DFT results

crystal  space group  case  theory  result
Mg3ZnO4  P-6m2  +3% uniaxial strain along [11-20], other dimensions held  PET-OMAD-S (machine-learned potential)  total energy per atom referenced to zero strain 5.440 meV per atom; applied uniaxial stress (σ > 0 for tension) 5.085 GPa
4H-ZnS  -  +2.4% biaxial strain parallel to (0001)  DFT-LDA  total energy per atom referenced to zero strain 10.64 meV per atom; average in-plane stress (σxx + σyy)/2 (tensile > 0) 3.635 GPa